## Y4GaAs5 (Imm2, orthorhombic)
OFR2 results
atomic volume: 30.5 A^3/atom